Calculations on ZnHgTi2O6 in R3, no. 146 with MACE-MPA-0 (machine-learned potential) (remark: doubtful: the cell and its end members may not have kept one structure) yield an energy of mixing from ZnTiO3 and HgTiO3 in the R-3 structure of 16.33 meV/atom.